Simulation summary

Task: estimate the r²SCAN result for Cu3PO4 [P-3m1].
Answer: lattice vibrational free energy at 50 K 67 meV per atom, lattice vibrational free energy at 100 K 63 meV per atom, lattice vibrational free energy at 200 K 48 meV per atom, lattice vibrational free energy at 298 K 24 meV per atom, lattice vibrational free energy at 600 K -83 meV per atom and lattice vibrational free energy at 1000 K -280 meV per atom

Task: estimate the r²SCAN+rVV10 result for MgH₄S₂I₂ [#35].
Answer: lattice vibrational free energy at 50 K 113 meV per atom, lattice vibrational free energy at 100 K 109 meV per atom, lattice vibrational free energy at 200 K 91 meV per atom, lattice vibrational free energy at 298 K 66 meV per atom, lattice vibrational free energy at 600 K -45 meV per atom and lattice vibrational free energy at 1000 K -241 meV per atom

Task: estimate the r²SCAN result for Pt₄Zr₂HfSb₄ [#121].
Answer: lattice vibrational free energy at 50 K 26 meV per atom, lattice vibrational free energy at 100 K 21 meV per atom, lattice vibrational free energy at 200 K -1 meV per atom, lattice vibrational free energy at 298 K -34 meV per atom, lattice vibrational free energy at 600 K -180 meV per atom and lattice vibrational free energy at 1000 K -433 meV per atom

Task: estimate the r²SCAN+rVV10 result for Bi₂MgSr₂ [#36].
Answer: lattice vibrational free energy at 50 K 19 meV per atom, lattice vibrational free energy at 100 K 11 meV per atom, lattice vibrational free energy at 200 K -19 meV per atom, lattice vibrational free energy at 298 K -61 meV per atom, lattice vibrational free energy at 600 K -233 meV per atom and lattice vibrational free energy at 1000 K -520 meV per atom

Task: estimate the r²SCAN+U result for MoHfCa₂O₆ [#14].
Answer: lattice vibrational free energy at 50 K 61 meV per atom, lattice vibrational free energy at 100 K 60 meV per atom, lattice vibrational free energy at 200 K 51 meV per atom, lattice vibrational free energy at 298 K 34 meV per atom, lattice vibrational free energy at 600 K -55 meV per atom and lattice vibrational free energy at 1000 K -230 meV per atom

Task: estimate the r²SCAN result for AgLaO₂ [#194].
Answer: lattice vibrational free energy at 50 K 44 meV per atom, lattice vibrational free energy at 100 K 40 meV per atom, lattice vibrational free energy at 200 K 22 meV per atom, lattice vibrational free energy at 298 K -5 meV per atom, lattice vibrational free energy at 600 K -128 meV per atom and lattice vibrational free energy at 1000 K -349 meV per atom

Q: What does r²SCAN+rVV10 give for Ga₂CuCl₈ [#14]?
A: The lattice vibrational free energy at 50 K is 32 meV per atom, the lattice vibrational free energy at 100 K is 26 meV per atom, the lattice vibrational free energy at 200 K is 4 meV per atom, the lattice vibrational free energy at 298 K is -29 meV per atom, the lattice vibrational free energy at 600 K is -172 meV per atom and the lattice vibrational free energy at 1000 K is -421 meV per atom.

Q: What does r²SCAN give for VInO₄ [#30]?
A: The lattice vibrational free energy at 50 K is 72 meV per atom, the lattice vibrational free energy at 100 K is 71 meV per atom, the lattice vibrational free energy at 200 K is 62 meV per atom, the lattice vibrational free energy at 298 K is 47 meV per atom, the lattice vibrational free energy at 600 K is -35 meV per atom and the lattice vibrational free energy at 1000 K is -197 meV per atom.

Task: estimate the r²SCAN result for CsYSe₂O₆ [#205].
Answer: lattice vibrational free energy at 50 K 58 meV per atom, lattice vibrational free energy at 100 K 54 meV per atom, lattice vibrational free energy at 200 K 39 meV per atom, lattice vibrational free energy at 298 K 15 meV per atom, lattice vibrational free energy at 600 K -96 meV per atom and lattice vibrational free energy at 1000 K -298 meV per atom

Q: What does r²SCAN give for KYCu2O4 [P4/mmm]?
A: The lattice vibrational free energy at 50 K is 53 meV per atom, the lattice vibrational free energy at 100 K is 51 meV per atom, the lattice vibrational free energy at 200 K is 41 meV per atom, the lattice vibrational free energy at 298 K is 21 meV per atom, the lattice vibrational free energy at 600 K is -77 meV per atom and the lattice vibrational free energy at 1000 K is -264 meV per atom.

Task: estimate the r²SCAN+U result for ScCrTeO6 [P-31c].
Answer: lattice vibrational free energy at 50 K 77 meV per atom, lattice vibrational free energy at 100 K 76 meV per atom, lattice vibrational free energy at 200 K 70 meV per atom, lattice vibrational free energy at 298 K 58 meV per atom, lattice vibrational free energy at 600 K -13 meV per atom and lattice vibrational free energy at 1000 K -162 meV per atom

Q: What does r²SCAN give for ScRu3C [Pm-3m]?
A: The lattice vibrational free energy at 50 K is 50 meV per atom, the lattice vibrational free energy at 100 K is 48 meV per atom, the lattice vibrational free energy at 200 K is 35 meV per atom, the lattice vibrational free energy at 298 K is 14 meV per atom, the lattice vibrational free energy at 600 K is -92 meV per atom and the lattice vibrational free energy at 1000 K is -290 meV per atom.

Q: What does r²SCAN give for ZnCN₂ [#166]?
A: The lattice vibrational free energy at 50 K is 101 meV per atom, the lattice vibrational free energy at 100 K is 99 meV per atom, the lattice vibrational free energy at 200 K is 91 meV per atom, the lattice vibrational free energy at 298 K is 75 meV per atom, the lattice vibrational free energy at 600 K is -6 meV per atom and the lattice vibrational free energy at 1000 K is -163 meV per atom.

Q: What does r²SCAN give for AlLiB₁₄ [#74]?
A: The lattice vibrational free energy at 50 K is 121 meV per atom, the lattice vibrational free energy at 100 K is 121 meV per atom, the lattice vibrational free energy at 200 K is 119 meV per atom, the lattice vibrational free energy at 298 K is 113 meV per atom, the lattice vibrational free energy at 600 K is 70 meV per atom and the lattice vibrational free energy at 1000 K is -34 meV per atom.

Q: What does r²SCAN give for SiB3 [Imma]?
A: The lattice vibrational free energy at 50 K is 114 meV per atom, the lattice vibrational free energy at 100 K is 114 meV per atom, the lattice vibrational free energy at 200 K is 111 meV per atom, the lattice vibrational free energy at 298 K is 104 meV per atom, the lattice vibrational free energy at 600 K is 58 meV per atom and the lattice vibrational free energy at 1000 K is -53 meV per atom.

Task: estimate the r²SCAN result for eta-carbide-type Cu₂Ti₄O.
Answer: lattice vibrational free energy at 50 K 46 meV per atom, lattice vibrational free energy at 100 K 44 meV per atom, lattice vibrational free energy at 200 K 32 meV per atom, lattice vibrational free energy at 298 K 11 meV per atom, lattice vibrational free energy at 600 K -93 meV per atom and lattice vibrational free energy at 1000 K -291 meV per atom

Q: What does r²SCAN give for RuCaO₃ [#62]?
A: The lattice vibrational free energy at 50 K is 61 meV per atom, the lattice vibrational free energy at 100 K is 60 meV per atom, the lattice vibrational free energy at 200 K is 52 meV per atom, the lattice vibrational free energy at 298 K is 36 meV per atom, the lattice vibrational free energy at 600 K is -50 meV per atom and the lattice vibrational free energy at 1000 K is -221 meV per atom.

Task: estimate the r²SCAN result for ZrHf₃O₈ [#121].
Answer: lattice vibrational free energy at 50 K 67 meV per atom, lattice vibrational free energy at 100 K 65 meV per atom, lattice vibrational free energy at 200 K 55 meV per atom, lattice vibrational free energy at 298 K 38 meV per atom, lattice vibrational free energy at 600 K -51 meV per atom and lattice vibrational free energy at 1000 K -224 meV per atom

Q: What does r²SCAN+rVV10 give for Rb₆O₂Se [#157]?
A: The lattice vibrational free energy at 50 K is 20 meV per atom, the lattice vibrational free energy at 100 K is 12 meV per atom, the lattice vibrational free energy at 200 K is -18 meV per atom, the lattice vibrational free energy at 298 K is -60 meV per atom, the lattice vibrational free energy at 600 K is -231 meV per atom and the lattice vibrational free energy at 1000 K is -517 meV per atom.

Task: estimate the r²SCAN result for BaNdCuO₅B [#100].
Answer: lattice vibrational free energy at 50 K 71 meV per atom, lattice vibrational free energy at 100 K 69 meV per atom, lattice vibrational free energy at 200 K 58 meV per atom, lattice vibrational free energy at 298 K 39 meV per atom, lattice vibrational free energy at 600 K -54 meV per atom and lattice vibrational free energy at 1000 K -231 meV per atom

Q: What does r²SCAN give for Zn₂BaO₃ [#71]?
A: The lattice vibrational free energy at 50 K is 47 meV per atom, the lattice vibrational free energy at 100 K is 44 meV per atom, the lattice vibrational free energy at 200 K is 31 meV per atom, the lattice vibrational free energy at 298 K is 8 meV per atom, the lattice vibrational free energy at 600 K is -102 meV per atom and the lattice vibrational free energy at 1000 K is -305 meV per atom.

Task: estimate the r²SCAN result for Fe₃Sr₂O₃S₂ [#55].
Answer: lattice vibrational free energy at 50 K 42 meV per atom, lattice vibrational free energy at 100 K 40 meV per atom, lattice vibrational free energy at 200 K 25 meV per atom, lattice vibrational free energy at 298 K 0.0 meV per atom, lattice vibrational free energy at 600 K -116 meV per atom and lattice vibrational free energy at 1000 K -328 meV per atom

Q: What does r²SCAN+U give for FeBa₂Ge₂O₇ [#113]?
A: The lattice vibrational free energy at 50 K is 60 meV per atom, the lattice vibrational free energy at 100 K is 58 meV per atom, the lattice vibrational free energy at 200 K is 44 meV per atom, the lattice vibrational free energy at 298 K is 23 meV per atom, the lattice vibrational free energy at 600 K is -80 meV per atom and the lattice vibrational free energy at 1000 K is -272 meV per atom.

Task: estimate the r²SCAN result for KNO2 [Cm].
Answer: lattice vibrational free energy at 50 K 69 meV per atom, lattice vibrational free energy at 100 K 65 meV per atom, lattice vibrational free energy at 200 K 45 meV per atom, lattice vibrational free energy at 298 K 17 meV per atom, lattice vibrational free energy at 600 K -106 meV per atom and lattice vibrational free energy at 1000 K -322 meV per atom

Q: What does r²SCAN+rVV10 give for LuCsS₂ [#166]?
A: The lattice vibrational free energy at 50 K is 28 meV per atom, the lattice vibrational free energy at 100 K is 23 meV per atom, the lattice vibrational free energy at 200 K is 0.0 meV per atom, the lattice vibrational free energy at 298 K is -33 meV per atom, the lattice vibrational free energy at 600 K is -178 meV per atom and the lattice vibrational free energy at 1000 K is -430 meV per atom.

Q: What does r²SCAN give for melilite-type MgEu₂Si₂O₇?
A: The lattice vibrational free energy at 50 K is 78 meV per atom, the lattice vibrational free energy at 100 K is 76 meV per atom, the lattice vibrational free energy at 200 K is 66 meV per atom, the lattice vibrational free energy at 298 K is 49 meV per atom, the lattice vibrational free energy at 600 K is -38 meV per atom and the lattice vibrational free energy at 1000 K is -205 meV per atom.

Q: What does r²SCAN+rVV10 give for Bi₂ZnMg₂ [#72]?
A: The lattice vibrational free energy at 50 K is 20 meV per atom, the lattice vibrational free energy at 100 K is 13 meV per atom, the lattice vibrational free energy at 200 K is -16 meV per atom, the lattice vibrational free energy at 298 K is -56 meV per atom, the lattice vibrational free energy at 600 K is -223 meV per atom and the lattice vibrational free energy at 1000 K is -505 meV per atom.

Q: What does r²SCAN give for Zn2SiO4 [Pbca]?
A: The lattice vibrational free energy at 50 K is 78 meV per atom, the lattice vibrational free energy at 100 K is 77 meV per atom, the lattice vibrational free energy at 200 K is 68 meV per atom, the lattice vibrational free energy at 298 K is 53 meV per atom, the lattice vibrational free energy at 600 K is -29 meV per atom and the lattice vibrational free energy at 1000 K is -189 meV per atom.

Q: What does r²SCAN give for CdCa₂TeO₆ [#14]?
A: The lattice vibrational free energy at 50 K is 62 meV per atom, the lattice vibrational free energy at 100 K is 60 meV per atom, the lattice vibrational free energy at 200 K is 50 meV per atom, the lattice vibrational free energy at 298 K is 33 meV per atom, the lattice vibrational free energy at 600 K is -59 meV per atom and the lattice vibrational free energy at 1000 K is -236 meV per atom.

Q: What does r²SCAN+rVV10 give for Tm₂BaSe₄ [#62]?
A: The lattice vibrational free energy at 50 K is 22 meV per atom, the lattice vibrational free energy at 100 K is 16 meV per atom, the lattice vibrational free energy at 200 K is -9 meV per atom, the lattice vibrational free energy at 298 K is -46 meV per atom, the lattice vibrational free energy at 600 K is -203 meV per atom and the lattice vibrational free energy at 1000 K is -471 meV per atom.

Q: What does r²SCAN give for SnCaBa [#129]?
A: The lattice vibrational free energy at 50 K is 18 meV per atom, the lattice vibrational free energy at 100 K is 10 meV per atom, the lattice vibrational free energy at 200 K is -20 meV per atom, the lattice vibrational free energy at 298 K is -63 meV per atom, the lattice vibrational free energy at 600 K is -236 meV per atom and the lattice vibrational free energy at 1000 K is -526 meV per atom.

Q: What does r²SCAN give for PdBaSi₃ [#107]?
A: The lattice vibrational free energy at 50 K is 34 meV per atom, the lattice vibrational free energy at 100 K is 31 meV per atom, the lattice vibrational free energy at 200 K is 13 meV per atom, the lattice vibrational free energy at 298 K is -14 meV per atom, the lattice vibrational free energy at 600 K is -142 meV per atom and the lattice vibrational free energy at 1000 K is -370 meV per atom.